Computed values

Calculations on TlIF₆ [R3̄m] with r2SCAN shifted to the HSE06 gap + spin-orbit coupling yield a n∞ of 1.79, a high-frequency dielectric constant ε∞ of 3.19, a 589 nm refractive index of 1.84, a double refraction at long wavelengths of 0.008, a birefringence Δn at 589 nm of 0.018 and an Abbe number (νd) of 20. With r2SCAN shifted to the HSE06 gap + spin-orbit coupling, we obtain for Na₂BaPbCl₆ [R3] a n∞ of 1.78, a high-frequency dielectric constant ε∞ of 3.17, a 589 nm refractive index of 1.82, a double refraction at long wavelengths of 0.029, a birefringence Δn at 589 nm of 0.033 and an Abbe number (νd) of 25.